Simulation summary

According to r2SCAN meta-GGA, RbNaTa2O6 (Fm-3m, #225) (remark: doubtful) has a directional harmonic mean hole mass ⟨1/m_h*⟩⁻¹ of 1.514 m_0.
According to mTASK, In6P2As3Sb (Pmm2) has a directional harmonic mean hole mass ⟨1/m_h*⟩⁻¹ of 0.118 m_0.
At the optB86b-vdW level, Zn5OSe4 (I-4m2, #119) shows a directional harmonic mean hole mass ⟨1/m_h*⟩⁻¹ of 0.212 m_0.
At the r2SCAN meta-GGA level, AuAlS2 (I-42d) shows a directional harmonic mean hole mass ⟨1/m_h*⟩⁻¹ of 0.767 m_0.
At the BEEF-vdW level, Sr5S4Te (I4/m, #87) shows a directional harmonic mean hole mass ⟨1/m_h*⟩⁻¹ of 0.560 m_0.
According to HSE06 hybrid DFT, InGa4Sb3P2 (Imm2, #44) has a directional harmonic mean hole mass ⟨1/m_h*⟩⁻¹ of 0.115 m_0 and an excess enthalpy over a mechanical mixture of Imm2 InGa4Sb5 and Imm2 InGa4P5 of 51.08 meV atom⁻¹.
According to r2SCAN+rVV10, PbPtO4 (I41md) (remark: doubtful) has a directional harmonic mean hole mass ⟨1/m_h*⟩⁻¹ of 2.392 m_0.
According to MS-B86bl, CaZr2SeO8 (Cmmm, #65) has a directional harmonic mean hole mass ⟨1/m_h*⟩⁻¹ of 2.711 m_0.
At the DFT-LDA level, LiLuTe2 (R-3m, #166) shows a directional harmonic mean hole mass ⟨1/m_h*⟩⁻¹ of 0.320 m_0.
At the HSE06 hybrid DFT level, Mo3Ge2Si4 (C222, #21) (remark: doubtful) shows a directional harmonic mean hole mass ⟨1/m_h*⟩⁻¹ of 0.479 m_0.
According to vdW-DF-cx, TiSiC2 (P6_3mc, #186) has a directional harmonic mean hole mass ⟨1/m_h*⟩⁻¹ of 0.644 m_0.
According to r2SCAN meta-GGA, Ba2Y2Ag2S2Te3Se (Cm) has a directional harmonic mean hole mass ⟨1/m_h*⟩⁻¹ of 0.383 m_0, a modulus of rigidity (Hill average) of 26.80 GPa, a Hill Young's modulus E_H of 67.26 GPa, a maximum zone-centre vibrational frequency of the computational cell of 236.4 cm^-1, an excess enthalpy over a mechanical mixture of Cmcm BaYAgSSe2 and Cmcm BaYAgSTe2 of 4.294 meV atom⁻¹ and a ν_H of 0.255.